Calculated properties

When Nb on Zr's site next to interstitial F in monoclinic ZrO2 (P21/c) (charge -1, spin 1/2, about C1 symmetry, nucleus: Zr with 7 O at 2.06 to 2.24 Å, 3.42 Å from the atom with the most spin) is calculated with r²SCAN on HSE06 geometries (remark: hardly checked against measurements for such a metal; the isotropic part is numerically unsure by about 3 MHz; the isotropic part lacks core polarization; in a test radical the isotropic part was over 25% off the all-electron value), the a$_{iso}$(⁹¹Zr) is -7.45 MHz.